When Ge3Si2C (P3m1) is calculated with HSE06 hybrid DFT, the density of states within about 0.2 eV of the Fermi level is 0.064 states/eV per atom.
We ran r2SCAN meta-GGA on the (110) Sc2CuS surface (Cmcm, #63) (10.5 Å film) and found that its density of states within about 0.2 eV of the Fermi level is 0.672 states/eV per atom.
We ran r2SCAN meta-GGA on MgLaSn (I4/mmm, #139) and found that its density of states within about 0.2 eV of the Fermi level is 0.468 states/eV per atom.
We ran HSE06 hybrid DFT on Au3SnSb2 (I4/mmm, #139) and found that its density of states within about 0.2 eV of the Fermi level is 0.339 states/eV per atom.